Simulation summary

r2SCAN+rVV10 with HSE06 band edges predicts that a missing Mg atom in Mg3CdTe4 (P-4m2) (site 2f at 0.5 0.5 0.25) has an emission width at 300 K (electron capture at charge -1) of 0.37 eV.
r2SCAN with HSE06 band edges predicts that Zn on the Sc site in ScRhF6 (R-3) (remark: further charges may be stable) has an emission width at 300 K (electron capture at charge 0) of 0.68 eV.
r2SCAN with HSE06 band edges predicts that a missing P atom in Ca4AsPO (I4mm) (remark: further charges may be stable) has an emission width at 300 K (hole capture at charge +1) of 0.40 eV.
r2SCAN+rVV10 with HSE06 band edges gives the S self-interstitial in Sr3Te2S (I4/mmm) (remark: further charges may be stable) an emission width at 300 K (hole capture at charge -2) of 0.52 eV.
r2SCAN with HSE06 band edges predicts that N on O's site in BaAu2O4 (I41/a) has an emission width at 300 K (hole capture at charge -1) of 0.32 eV.
r2SCAN with HSE06 band edges gives Li on the Sr site in strontium selenate (P21/c) an emission width at 300 K (electron capture at charge 0) of 0.77 eV.
r2SCAN with HSE06 band edges predicts that S on the N site in alpha-silicon nitride (P31c) (site 6c at 0.0 0.69 0.04) has an emission width at 300 K (hole capture at charge -1) of 0.83 eV.
r2SCAN+rVV10 with HSE06 band edges gives Fe on the Dy site in RbDyS2 (R-3m) an emission width at 300 K (hole capture at charge -1) of 0.35 eV.
r2SCAN+rVV10 with HSE06 band edges predicts that Se on the Br site in tungsten oxytetrabromide (I4) (remark: further charges may be stable) has an emission width at 300 K (hole capture at charge -1) of 0.33 eV.
r2SCAN with HSE06 band edges predicts that N on the O site in BaSr2O3 (P-3m1) (site 2d at 1/3 2/3 0.82) has an emission width at 300 K (hole capture at charge -1) of 0.52 eV.
r2SCAN with HSE06 band edges predicts that Zr on the Nd site in matlockite-type neodymium oxychloride has an emission width at 300 K (hole capture at charge 0) of 0.55 eV.
r2SCAN with HSE06 band edges gives Al on Mg's site in MgCrO4 (Cmcm) (remark: further charges may be stable) an emission width at 300 K (hole capture at charge 0) of 0.64 eV.
r2SCAN with HSE06 band edges gives a missing O atom in MgScGaO4 (Imma) (site 8h at 0 0.01 0.25) (remark: further charges may be stable) an emission width at 300 K (hole capture at charge +1) of 0.77 eV.
r2SCAN+rVV10 with HSE06 band edges gives antisite O on the Te sublattice in Ba2OTe (P4/nmm) an emission width at 300 K (electron capture at charge +1) of 0.44 eV.
r2SCAN with HSE06 band edges predicts that a missing Mg atom in Ba4MgSi2N6 (Fddd) has an emission width at 300 K (electron capture at charge -1) of 0.38 eV.
r2SCAN with HSE06 band edges gives In on the Li site in ferroelectric lithium niobate (remark: further charges may be stable) an emission width at 300 K (hole capture at charge +1) of 0.54 eV.
r2SCAN with HSE06 band edges predicts that Sb on Ge's site in CaMgGe2O6 (C2/c) has an emission width at 300 K (hole capture at charge 0) of 0.78 eV.
r2SCAN with HSE06 band edges predicts that Zr on La's site in La3AgSiSe7 (P63) has an emission width at 300 K (hole capture at charge 0) of 0.33 eV.
r2SCAN with HSE06 band edges gives Mo on As's site in Zn2As2O7 (C2/c) (site 8f at 0.07 0.48 0.87) an emission width at 300 K (hole capture at charge 0) of 0.68 eV.
r2SCAN+rVV10 with HSE06 band edges predicts that N on the O site in β-vanadium pentoxide (site 2e at 0.44 0.25 0.32) (remark: further charges may be stable) has an emission width at 300 K (hole capture at charge -1) of 0.53 eV.
r2SCAN with HSE06 band edges predicts that Na at an interstitial site in bixbyite scandium oxide (remark: further charges may be stable) has an emission width at 300 K (hole capture at charge 0) of 0.66 eV.
r2SCAN+rVV10 with HSE06 band edges gives antisite Se on the Zn sublattice in CdZnSe2 (Cm) (site 2a at 0.75 0 0.24) (remark: further charges may be stable) an emission width at 300 K (electron capture at charge +1) of 0.37 eV.
r2SCAN with HSE06 band edges gives K on the Ba site in Ba7Zr(BO3)6 (R-3) (site 18f at 0.04 0.47 0.31) (remark: further charges may be stable) an emission width at 300 K (electron capture at charge 0) of 0.78 eV.
r2SCAN with HSE06 band edges predicts that Zr on the La site in double perovskite lanthanum magnesium titanate (remark: further charges may be stable) has an emission width at 300 K (hole capture at charge 0) of 0.62 eV.
r2SCAN with HSE06 band edges gives Mg on the Y site in orthorhombic Y2TiO5 (Pnma) (site 4c at 0.12 0.25 0.22) an emission width at 300 K (electron capture at charge 0) of 0.68 eV.
hybrid DFT (HSE06) predicts that Cu at an interstitial site in tetragonal zirconia (remark: further charges may be stable) has an emission width at 300 K (electron capture at charge +2) of 0.79 eV.
hybrid DFT (HSE06) predicts that C on the Al site in aluminum nitride has an emission width at 300 K (hole capture at charge 0) of 0.81 eV.
r2SCAN+rVV10 with HSE06 band edges gives antisite Te on the Cd sublattice in MgCdTe2 (Cm) (site 2a at 0.75 0 0.25) an emission width at 300 K (hole capture at charge -1) of 0.50 eV.
r2SCAN with HSE06 band edges gives F vacancy in Ba(PF6)F (P-1) (site 2i at 0.28 0.59 0.59) an emission width at 300 K (hole capture at charge -1) of 1.02 eV.
r2SCAN with HSE06 band edges gives a missing Se atom in YCuSe2 (P2/m) (site 2n at 0.26 0.5 0.17) an emission width at 300 K (hole capture at charge +1) of 0.35 eV.
r2SCAN with HSE06 band edges predicts that a missing Al atom in Ca3Al2Si3O12 (Ia-3d) (remark: further charges may be stable) has an emission width at 300 K (electron capture at charge -2) of 0.77 eV.
r2SCAN with HSE06 band edges gives Ni on the Cu site in AgCuGa2Se4 (I-4) an emission width at 300 K (electron capture at charge +1) of 0.21 eV.